Simulation summary

| Compound | Case | Method | Remark | Increase in infrared intensity per cell (equivalent single line of the same height) [km/mol] |
|---|---|---|---|---|
| alpha-cristobalite SiO2 (101) surface carrying 4.9 × 10¹⁴ single silanols/cm² | gain peak (mostly the antisymmetric C-H stretch of CH3 bonded to C) in the infrared difference spectrum (after less before, reacting groups only, field normal to the surface, 20 cm-1 line width) of the step O-HfCl3* + iPrOH → O-HfCl2(OiPr)* + HCl (earlier: HfCl4 binds at O-H and loses Cl as HCl), 1.6 nm² supercell | r2SCAN+rVV10 | not checked against measurements; the product may have lower forms | 24 |